Simulation summary

SnNiCu₂O₄ (space group P2/m) (two-up, two-down spin sequence) was studied in HSEsol, where its net magnetic moment equals 0.00 μB/atom.

Ga₂In₄P₅As (space group P3m1) was studied in PBEsol, where its elastic constant C44 equals 31.50 GPa, its Poisson's ratio (Hill average) equals 0.279, its Vickers hardness (empirical estimate) equals 5.330 GPa, its longitudinal speed of sound in a polycrystal equals 4.918 km/s, its transverse speed of sound in a polycrystal equals 2.722 km/s and its elastic Debye temperature equals 312.7 K.